Within r2SCAN, CuFeSb (No. 129) is found to have a frequency of the lowest Γ-point optical mode (negative values denote imaginary frequencies) of 83.58 cm-1.
Ba2ScBiO6 (R-3) (on the lattice of Pb2ScBiO6) was studied in HSE06 (remark: doubtful), where its direction-averaged hole mass mh (harmonic mean) equals 1.230 m0.